Calculated properties

* UBa<sub>2</sub>O<sub>5</sub> in C2/c, no. 15: r2SCAN shifted to the HSE06 gap with spin–orbit coupling index of refraction along c at a wavelength of 589 nm 1.93, refractive index n along [010] at λ = 589 nm 1.98, RI (589 nm, ⊥ bc plane) 2.01
* SnZnAg<sub>3</sub> in P2<sub>1</sub>/m, no. 11: r2SCAN meta-GGA stiffness coefficient c<sub>46</sub> 3.9 GPa
* Ga<sub>3</sub>Zn<sub>2</sub>Y<sub>2</sub> in Cmcm, no. 63: r2SCAN meta-GGA 4d-projected electron count per Y site in the occupied bands 2.2, DOS-weighted average of E − E<sub>F</sub> over occupied Y 4d states -2.21 eV, 3d-projected electron count per Zn site in the occupied bands 9.9, DOS-weighted average of E − E<sub>F</sub> over occupied Zn 3d states -7.69 eV, 4s-projected electron count per Ga site in the occupied bands 1.2, DOS-weighted average of E − E<sub>F</sub> over occupied Ga 4s states -6.87 eV
* Ba6Ag5Ga in Immm: r2SCAN meta-GGA product of resistivity and electron mean free path along the least favourable axis 29.1 ×10⁻¹⁶ Ω m²
* wolframite-type ScNbO4 in P2/c: r2SCAN meta-GGA pressure derivative of the band gap 9.0 meV/GPa, computed ∂E<sub>g</sub>/∂(ln V) -1.60 eV, computed a<sub>V</sub> (lowest direct gap) -4.20 eV, bulk modulus B 177 GPa
* Pd<sub>3</sub>Ni<sub>3</sub>Mo in P6<sub>3</sub>/m, no. 176: r2SCAN meta-GGA real part ε<sub>1</sub> of the complex permittivity for 633 nm light -10, imaginary part of the dielectric function at 633 nm 37
* MnNbVO6 in Pca21: r2SCAN+U average atomic basin volume of manganese from Bader analysis 9.4 Å^3, average atomic basin volume of niobium from Bader analysis 9.2 Å^3, average atomic basin volume of vanadium from Bader analysis 6.6 Å^3, average atomic basin volume of oxygen from Bader analysis 12.4 Å^3
* SnAl<sub>3</sub>Pt<sub>4</sub>La<sub>2</sub> in P-4m2, no. 115: r2SCAN meta-GGA R at λ = 450 nm 46 %, R at λ = 550 nm 52 %, R at λ = 633 nm 58 %, R at λ = 650 nm 58 %
* BaInMoF6 in P-3: r2SCAN+U shifted to the HSE06 gap static index of refraction (electronic only) 1.76, electronic part of the relative permittivity (ε<sub>el</sub>) 3.10, n at 589 nm 1.84, static electronic birefringence 0.101, birefringence at 589 nm 0.210, Abbe's number 9.2
* Pd<sub>9</sub>TaY<sub>2</sub> in P4/mmm, no. 123: r2SCAN meta-GGA Fermi-level density of states 0.13 per eV per atom
* C<sub>13</sub>H<sub>12</sub>Cl<sub>2</sub>N<sub>2</sub>OZn in P-1, no. 2: r2SCAN+rVV10 shifted to the HSE06 gap refractive index at 589 nm for light polarized at 41° to b 1.58, refractive index at 589 nm in a direction 15° from the a axis 1.91, n(589 nm) at 40° from c 2.43
* Ga<sub>4</sub>AuCa in Cmcm, no. 63: r2SCAN meta-GGA L* (CIELAB colour) 86, CIELAB a* 0.00, b* 2, C* (CIELAB color) 2